DFT results

| Crystal | Space group | Case | Method | Result |
|---|---|---|---|---|
| RuCu2O5 | I4mm | - | vdW-DF2 | density of electronic states g(E) within roughly 0.2 eV on either side of the Fermi level 0.307 states/eV per atom |
| AuIn2 | Fm-3m | +1.5% uniaxial strain along [111], other dimensions held | HISS | density of electronic states g(E) within roughly 0.2 eV on either side of the Fermi level 0.298 states/eV per atom; average v_F 14.22 10⁵ m/s |
| Mg₃SnSi₂O₈ | C2/m | +2% biaxial strain parallel to (100) | GW (G₀W₀@HSE06) | theoretical energy gap 4.36 eV |
| YHBrI | P-3m1 | - | rev-vdW-DF2 | incompressibility 28 GPa |